## V3Mo8 (C2/m), Cr substituting for V (site 2 of 2), 1 in 9
DFT (LDA) results
DOS near E_F (about ±0.4 eV): 0.591 states/eV per atom

## (100)-oriented Ga6PAs5 surface (C2, #5), 17.9-Å-thick slab
MS0 results
calculated band-gap energy: 1.17 eV

## W2FeB2 (P4/mbm, #127), iron-site nickel (Ni(Fe)), 1/6 substitution
r²SCAN+rVV10 results
substitution energy E_sub: 0.00 eV

## Ir6NiGa5 (Immm), (001) surface, 12.7 Å film
DFT-HSE06 results
net spin moment: 0.16 μ_B/atom

## Na4TcO5 (I4, #79), neutral oxygen vacancy (V(O)) (5-fold site), vs. pure elements, 30 atoms/cell
DFT-r2SCAN results
energy of formation: 3.67 eV

## (10-10)-oriented Cu2Si surface (P-62m, #189), 21.9-Å-thick slab
DFT-HSE06 results
remark: doubtful: it includes the strain energy of another functional's geometry
γ_surf: 1.13 J m-2

## (101)-oriented Zr2Sn surface (I4/mcm, #140), 4.4-Å-thick slab
DFT-PBEsol results
DOS near E_F (about ±0.2 eV): 1.322 states/eV per atom

## AgAlSSe (I2_12_12_1, #24), aluminum-site gallium (Ga(Al)), 1/8 substitution
evGW0@PBEsol results
calculated widest gap in the density of states around E_F: 2.314 eV
calculated E_gap (HOMO-LUMO): 2.314 eV